Simulation summary

When S diffusion along the coincidence interface of Rh(111) with N-terminated wurtzite AlN(000-1) (matched at 4:3 surface cells, rotated by 30°, AlN strained by -0.1% and -0.1%) is calculated with r²SCAN (remark: this method missed its lab check; an idealized interface; may depend on the cell's width), the energy change on segregation from the lowest-energy site in bulk Rh (negative if energetically favourable) is -1.76 eV.
We ran RPBE on zirconium diffusion along the CSL heterointerface of Rh(111) and O-terminated low-quartz SiO2(0001) (matched at 13:4 surface cells, rotated by 13.9°, SiO2 strained by -1.5% and -1.5%) (remark: the same calculation in r2SCAN missed its lab check; an idealized interface; metastable, as the host can rebuild around the defect) and found that its energy change on segregation from the lowest-energy site in bulk Rh (negative if energetically favourable) is -3.45 eV.